Calculated properties

yttrium cobalt telluride Y12Co6Te (Im-3) / r2SCAN / electrons per atom (filled shells, Te 5p) 4.6 / band centre from the Fermi level (filled shells, Te 5p) -4.38 eV
C3H6N4O3 (C2/c) / r2SCAN+rVV10 / electrons per atom (filled shells, C 2p) 1.7 / band centre from the valence band top (filled shells, C 2p) -6.15 eV / electrons per atom (filled shells, H 1s) 0.5 / band centre from the valence band top (filled shells, H 1s) -7.42 eV / electrons per atom (filled shells, O 2p) 4.7 / band centre from the valence band top (filled shells, O 2p) -2.57 eV
Sc2FeGa3 (P-1) / r2SCAN / electrons per atom (filled shells, Sc 3d) 1.9 / band centre from the Fermi level (filled shells, Sc 3d) -1.81 eV / electrons per atom (filled shells, Fe 3d) 6.7 / band centre from the Fermi level (filled shells, Fe 3d) -2.44 eV / electrons per atom (filled shells, Ga 4s) 1.1 / band centre from the Fermi level (filled shells, Ga 4s) -6.86 eV
Li3Pb2NpSe6 (C2/m) / r2SCAN+rVV10 / electrons per atom (filled shells, Se 4p) 4.7 / band centre from the Fermi level (filled shells, Se 4p) -2.06 eV
lithium actinium tungsten oxide LiAcW2O8 (P-1) / r2SCAN / electrons per atom (filled shells, Ac 6d) 1.0 / band centre from the valence band top (filled shells, Ac 6d) -2.72 eV / electrons per atom (filled shells, Ac 5f) 0.4 / band centre from the valence band top (filled shells, Ac 5f) -2.05 eV / electrons per atom (filled shells, W 5d) 3.1 / band centre from the valence band top (filled shells, W 5d) -3.69 eV
HfAuSi (Cmcm) / r2SCAN / electrons per atom (filled shells, Hf 5d) 3.3 / band centre from the Fermi level (filled shells, Hf 5d) -3.20 eV / electrons per atom (filled shells, Au 5d) 9.6 / band centre from the Fermi level (filled shells, Au 5d) -5.36 eV / electrons per atom (filled shells, Si 3p) 2.9 / band centre from the Fermi level (filled shells, Si 3p) -4.90 eV
C8H22MnSi2 (P-1) / r2SCAN+rVV10 / electrons per atom (filled shells, Mn 3d) 5.3 / band centre from the valence band top (filled shells, Mn 3d) -1.93 eV / electrons per atom (filled shells, Si 3p) 1.9 / electrons per atom (filled shells, C 2p) 3.7 / band centre from the valence band top (filled shells, C 2p) -4.35 eV / electrons per atom (filled shells, H 1s) 0.6
yttrium tantalum silicide YTaSi (I4/mmm) / r2SCAN / electrons per atom (filled shells, Y 4d) 2.1 / band centre from the Fermi level (filled shells, Y 4d) -1.81 eV / electrons per atom (filled shells, Ta 5d) 4.0 / band centre from the Fermi level (filled shells, Ta 5d) -2.00 eV / electrons per atom (filled shells, Si 3p) 3.1 / band centre from the Fermi level (filled shells, Si 3p) -2.61 eV
Pb(NH3)2F2 (C2/m) / r2SCAN+rVV10 / electrons per atom (filled shells, H 1s) 0.4 / band centre from the valence band top (filled shells, H 1s) -6.52 eV / electrons per atom (filled shells, F 2p) 5.7 / band centre from the valence band top (filled shells, F 2p) -3.24 eV
Sc2Au2Sn (P4/mbm) / r2SCAN / electrons per atom (filled shells, Sc 3d) 1.9 / band centre from the Fermi level (filled shells, Sc 3d) -2.51 eV / electrons per atom (filled shells, Au 5d) 9.6 / band centre from the Fermi level (filled shells, Au 5d) -5.52 eV / electrons per atom (filled shells, Sn 5s) 1.5 / band centre from the Fermi level (filled shells, Sn 5s) -7.70 eV
Zr-Rh-Ga compound Zr2Rh3Ga9 (Cmcm) / r2SCAN / electrons per atom (filled shells, Zr 4d) 3.1 / band centre from the Fermi level (filled shells, Zr 4d) -2.78 eV / electrons per atom (filled shells, Rh 4d) 8.4 / band centre from the Fermi level (filled shells, Rh 4d) -3.53 eV / electrons per atom (filled shells, Ga 4s) 1.0 / band centre from the Fermi level (filled shells, Ga 4s) -7.53 eV
Sc-Co-Ga compound Sc2CoGa2 (C2/m) / r2SCAN / electrons per atom (filled shells, Sc 3d) 1.8 / band centre from the Fermi level (filled shells, Sc 3d) -1.71 eV / electrons per atom (filled shells, Co 3d) 7.9 / band centre from the Fermi level (filled shells, Co 3d) -1.68 eV / electrons per atom (filled shells, Ga 4s) 1.2 / band centre from the Fermi level (filled shells, Ga 4s) -6.59 eV
iridium disulfide (IrS2) (C2/m) / r2SCAN / electrons per atom (filled shells, Ir 5d) 7.5 / band centre from the Fermi level (filled shells, Ir 5d) -3.83 eV / electrons per atom (filled shells, S 3p) 4.3 / band centre from the Fermi level (filled shells, S 3p) -4.86 eV
Au-Ga-Sn compound Au4Ga2Sn5 (C2/m) / r2SCAN / electrons per atom (filled shells, Au 5d) 9.6 / band centre from the Fermi level (filled shells, Au 5d) -5.19 eV / electrons per atom (filled shells, Ga 4s) 1.4 / band centre from the Fermi level (filled shells, Ga 4s) -6.10 eV / electrons per atom (filled shells, Ga 4p) 2.0 / band centre from the Fermi level (filled shells, Ga 4p) -4.18 eV
rubidium silver molybdenum bromide RbAgMoBr6 (C2/c) / r2SCAN+U+rVV10 / electrons per atom (filled shells, Rb 4p) 6.0 / band centre from the valence band top (filled shells, Rb 4p) -9.69 eV / electrons per atom (filled shells, Ag 4d) 9.6 / band centre from the valence band top (filled shells, Ag 4d) -3.17 eV / electrons per atom (filled shells, Mo 4d) 4.6 / band centre from the valence band top (filled shells, Mo 4d) -2.60 eV
Ni-Rh-Ir compound NiRh6Ir5 (Cmmm) / r2SCAN / electrons per atom (filled shells, Ni 3d) 8.8 / band centre from the Fermi level (filled shells, Ni 3d) -1.81 eV / electrons per atom (filled shells, Rh 4d) 8.1 / band centre from the Fermi level (filled shells, Rh 4d) -3.37 eV / electrons per atom (filled shells, Ir 5d) 7.8 / band centre from the Fermi level (filled shells, Ir 5d) -3.77 eV